First-principles data

When W on Ga's site in zinc-blende GaAs (space group F-43m) (charge +1, spin 1, about Td symmetry, nucleus: As with 4 Ga at 2.45 to 2.46 Å, 4.72 Å from the atom with the most spin, mean of 12 alike) is calculated with r²SCAN on HSE06 geometries, the eQV_zz/h at the ⁷⁵As nucleus is -3.90 MHz and the spin-up minus spin-down electron count in the atom's Voronoi cell is 0.005 electrons.